ordered In0.375Ga0.625Se in P3m1, neutral Ga monovacancy (site 3 of 5), 64 atoms per supercell, pure elements as reference; SCAN+rVV10 (remark: doubtful: it includes the strain energy of another functional's geometry); defect formation enthalpy ΔHf: 2.4 eV
Ti9ZnIn2 in P4/mmm, neutral Ti monovacancy (site 2 of 4), 24 atoms per supercell, pure elements as reference; r²SCAN+SOC (remark: doubtful: it includes the strain energy of another functional's geometry); defect formation enthalpy ΔHf: 1.9 eV
Cd2Hg2Se3Te in P3m1, neutral H interstitial, 32 atoms per supercell, pure elements as reference; HSE06 hybrid DFT (remark: doubtful: it includes the strain energy of another functional's geometry); defect formation enthalpy ΔHf: 1.1 eV
Zn3Al2Sn3N8 in Pm, neutral Zn self-interstitial, 32 atoms per supercell, pure elements as reference; mBEEF (remark: doubtful: it includes the strain energy of another functional's geometry); defect formation enthalpy ΔHf: 1.0 eV
CdHg4Zn3Te8 in Cmm2, neutral Zn on the Hg site (site 1 of 3), 32 atoms per supercell, pure elements as reference; HSE06 hybrid DFT (remark: doubtful: it includes the strain energy of another functional's geometry); defect formation enthalpy ΔHf: -0.6 eV
In3Al3P4As2 in P3m1, neutral P monovacancy (site 2 of 4), 36 atoms per supercell, pure elements as reference; r2SCAN meta-GGA; defect formation enthalpy ΔHf: 4.0 eV
Sc6PtTe2 in P31m, neutral Sc monovacancy (12-fold site), 27 atoms per supercell, pure elements as reference; PET-OMat-S (machine-learned potential); defect formation enthalpy ΔHf: 1.4 eV
TaCoAl5 in P4/mmm, neutral Ta monovacancy, 28 atoms per supercell, pure elements as reference; r²SCAN+rVV10; defect formation enthalpy ΔHf: 0.1 eV